Simulation summary

AlGe₂HTe (P3m1) was studied in r2SCAN+rVV10, where its cell volume per atom equals 23.6 Å3/atom.
KFe₂AsSe (Amm2) was studied in HSE06, where its computed minimum direct energy gap equals 1.75 eV.
KCd4P3 (R-3m) was studied in r2SCAN+rVV10, where its ΔH_f equals -0.29 eV per atom.
Within r2SCAN, Pb3SnS4 (R3m) is found to have a ΔH_f of -0.61 eV per atom.
Within r2SCAN+rVV10, at 0 K, by one route, KNbSe₂ (P6₃mc) is found to have a spontaneous polarisation of 0.7 μC/cm².
Within r2SCAN, SrPtSb (P6̄m2) is found to have an avg. imaginary dielectric constant from band-to-band transitions (800–2500 nm) of 8.9, a mean absorption cross section per unit volume of a small sphere in water at wavelengths from 700 to 1350 nm of 5.5 μm² per μm³ and a mean absorption cross section per unit volume of a small sphere in water at wavelengths from 400 to 700 nm of 23.0 μm² per μm³.
PtSnSe (Pca2₁) (temperature: 300) was studied in Boltzmann equation in PET-MAD, on a structure that the potential relaxed and DFT didn't, where its mean LTC at 300 K (phonon Boltzmann equation, machine-learned force field) equals 11.75 W m⁻¹ K⁻¹, its largest principal value of the lattice thermal conductivity tensor at 300 K (machine learning interatomic potential, phonon BTE) equals 12.35 W m⁻¹ K⁻¹, its Boltzmann-transport lattice thermal conductivity κ_l along the poorest-conducting direction at 300 K from a machine-learned force field equals 10.57 W m⁻¹ K⁻¹, its ratio of largest to smallest principal lattice thermal conductivity at 300 K from the phonon Boltzmann equation with a machine-learnt potential equals 1.17, its isotropic average of κ_l at 300 K in the absence of isotopic disorder (MLFF-based Boltzmann transport calculation) equals 11.99 W m⁻¹ K⁻¹ and its MLIP-predicted mean relative line width of the phonon modes at 300 K from the Peierls-Boltzmann equation equals 0.4 %.
Within r2SCAN+rVV10, CsHg₂ (Imma) is found to have a cell volume per atom of 35.9 Å3/atom.
Rb(AsF₃)(BF₄) (P2₁3) (gap: HSE06, wavelength: 193, thickness: 500) was studied in an independent-particle absorption spectrum (r2SCAN, shifted to HSE06's gap), where its computed blueshift of the optical absorption onset from the electronic band gap equals 0.02 eV, its refractive index at 193 nm equals 1.54 and its Δn(193 nm) equals 0.000.
Within Boltzmann equation in PET-MAD, on a structure that the potential relaxed and DFT didn't, PtHfSe₄ (P3̄m1) (temperature: 300) is found to have a relative weight of the Wigner coherence term in κ_lat at 300 K (BTE with an ML interatomic potential) of 0.0 %, a 4-phonon scattering normalised by total scattering for heat-transporting modes at 300 K (phonon Boltzmann equation, MLFF) of 5 % and a phonon mean free path at which the normalized cumulative κ_L reaches 0.5 (BTE with an MLFF, T = 300 K) of 80.3 nm.
Li₄Be₂GeSi (P6̄m2) was studied in linear response in r2SCAN, where its r2SCAN electron-phonon coupling strength equals 0.24.
KMnBi (P4/nmm) was studied in r2SCAN+rVV10, where its cell volume per atom equals 30.6 Å3/atom.